Calculated properties

3C-silicon carbide, Ag interstitial by DFT (r2SCAN) (remark: this charge state isn't settled) => Bader charge on Ag for defect charge state q = +2 -0.03 e